[PBEsol+SOC] UBiTe (space group P4/nmm): electronic DOS in a window of about ±0.2 eV centered on the Fermi energy = 1.793 states/eV per atom, largest local spin magnetic moment μ_spin = 2.090 μB, maximum absolute m_orb over all atomic sites = 3.198 μB
[DFT-r2SCAN] Rh2CoCu2Al5(010) slab (space group Amm2), 4.2 Å film: electronic DOS in a window of about ±0.2 eV centered on the Fermi energy = 0.459 states/eV per atom, spin polarization near the Fermi level = -1.50 %, largest local spin magnetic moment μ_spin = 1.272 μB
[GAM] Ti2TaIr, (110) film, about 9 Å thick, with Ni for the outermost Ir: electronic DOS in a window of about ±0.2 eV centered on the Fermi energy = 1.040 states/eV per atom
[DFT-PBEsol] AuIn(001) slab (space group Cmcm), 8.5 Å film: electronic DOS in a window of about ±0.2 eV centered on the Fermi energy = 0.449 states/eV per atom
[DFT-PBEsol] Ca4AuSnN2(010) slab (space group Amm2), 7.0 Å film: electronic DOS in a window of about ±0.2 eV centered on the Fermi energy = 0.438 states/eV per atom
[r2SCAN+SOC] AgGa4Al3 (space group C2/m), (010) surface, 4.3 Å film (remark: doubtful): electronic DOS in a window of about ±0.2 eV centered on the Fermi energy = 0.375 states/eV per atom
[DFT-PBEsol] VSn2(0001) slab (space group P6422), 9.7 Å film (remark: doubtful): electronic DOS in a window of about ±0.2 eV centered on the Fermi energy = 0.957 states/eV per atom, spin polarization near the Fermi level = 13.95 %, largest local spin magnetic moment μ_spin = 2.196 μB
[DFT (LDA)] VNi2Al(110) slab (space group Fm-3m), 4.1 Å film: electronic DOS in a window of about ±0.2 eV centered on the Fermi energy = 0.889 states/eV per atom
[BLYP] Ti4SbN2S(11-20) slab (space group P-6m2), 7.9 Å film: electronic DOS in a window of about ±0.2 eV centered on the Fermi energy = 0.609 states/eV per atom
[optB88-vdW] HfRuPdGa(100) slab (space group I-4m2), 4.2 Å film: electronic DOS in a window of about ±0.2 eV centered on the Fermi energy = 0.641 states/eV per atom
[DFT-PBEsol] LaIrSb (space group P-62m), (10-10) surface, 6.5 Å film: electronic DOS in a window of about ±0.2 eV centered on the Fermi energy = 0.675 states/eV per atom
[DFT-PBEsol] CaNiGe (space group P4/nmm), (100) surface, 6.2 Å film: electronic DOS in a window of about ±0.2 eV centered on the Fermi energy = 0.654 states/eV per atom
[DFT-PBEsol] BaZnAlSi2(100) slab (space group I-4m2), 6.7 Å film: electronic DOS in a window of about ±0.2 eV centered on the Fermi energy = 0.507 states/eV per atom
[DFT-PBEsol] Fe2CoNi2(0001) slab (space group R-3m), 10.1 Å film: electronic DOS in a window of about ±0.2 eV centered on the Fermi energy = 1.195 states/eV per atom, spin polarization near the Fermi level = -48.32 %, largest local spin magnetic moment μ_spin = 2.426 μB
[HISS+SOC] TaGeSb (space group P4/nmm): electronic DOS in a window of about ±0.2 eV centered on the Fermi energy = 0.217 states/eV per atom
[DFT-PBEsol] Mn3N2, film, in (101) orientation,, about 11 Å thick, with Co for the outermost Mn (remark: doubtful): electronic DOS in a window of about ±0.2 eV centered on the Fermi energy = 0.793 states/eV per atom, spin polarization near the Fermi level = 7.06 %, largest local spin magnetic moment μ_spin = 2.217 μB